Simulation summary

According to SCAN, a neutral Sb-on-P antisite (site 3 of 3) in GaAlPSb (space group Pm) (24-atom cell, from the pure elements) (remark: doubtful: it includes the strain energy of another functional's geometry) has an E_f of 1.10 eV.